Calculated properties

We ran mBEEF on Ni8Li3Cu [P-3m1] (remark: doubtful: it includes the strain energy of another functional's geometry) and found that its energy of formation is -0.02 eV/atom.
We ran HSE06 hybrid DFT on W3P2N [R32] (remark: doubtful: it includes the strain energy of another functional's geometry) and found that its energy of mixing from WN and WP in the P-6m2 structure is 251.9 meV/atom.
We ran r2SCAN meta-GGA on BaPBiO6 [P312] (lattice parameters set to BaVBiO6 values) and found that its mean distance to the nearest neighbour is 1.914 Å and its mean distance from the P site to its 6 nearest neighbours is 1.757 Å.
When NiAs-type MgSe [P63/mmc] is calculated with DFT (PBEsol), the energy relative to the zinc blende structure is -41.45 meV/atom.
When Y4GaAs5 [Imm2] is calculated with optB88-vdW, the mean electron mass is 0.35 m_e.
When Pd5Ni [P4/mmm] is calculated with PBEsol+SOC, the net moment is 0.35 μB/atom.
When CdCo3Ge2 [P6/mmm] is calculated with DFT (PBEsol), the energy of formation is -0.12 eV/atom.
We ran r2SCAN meta-GGA on Ac2SH4 [R-3m] and found that its calculated smallest direct gap is 3.133 eV.
We ran DFT (PBEsol) on ZnIr2Sn2 [P-3m1] (remark: without LO-TO splitting) and found that its top optical phonon is 194 cm-1.
We ran HSE06 hybrid DFT on SrZrBi2O8 [C2/m] and found that its energy of formation is -1.76 eV/atom.
When fluorite-type NiSi2 is calculated with GAM, the density of states within about 0.2 eV of the Fermi level is 0.287 states/eV per atom and the mean Fermi velocity is 6.582 10⁵ m/s.
When Ta3OsRu2Fe3Zn3 [Imm2] is calculated with HISS, the density of states within about 0.4 eV of the Fermi level is 0.277 states/eV per atom, the spin polarisation near the Fermi level is 6.26 % and the largest spin moment on one atom is 2.618 μB.